r2SCAN-D4/SMD//B3LYP-D4 predicts that H3O⁺-assisted cleavage of the Sn–O bond by HF in water for the Sn(OH)3-OSn(OH)3 cluster model of SnO2 (3 additional explicit water molecules, 1 M preassociated etchant, incoming ligand binds to the metal first) (remark: this method missed its lab check; includes the metal's uptake of water; the metal may hold too few waters; forms with a further bridge, which can be much lower, were left out) has a relative Gibbs energy of the pre-reactive complex (25 °C, separated reactants as zero) of -99.0 kJ/mol, a free energy of the Sn–F bond-forming transition state TS1 relative to the isolated reactants at 25 °C of -80.3 kJ/mol, a ΔG(INT) relative to isolated reactants (bond unbroken, new metal-bound group other than H₂O, T = 25 °C) of -147.8 kJ/mol, a Gibbs free energy of TS2 (Sn–O bond cleavage) relative to the separated reactants at 25 °C of -103.2 kJ/mol and a Gibbs free energy change from the separated reactants to the product complex at 25 °C of -115.2 kJ/mol.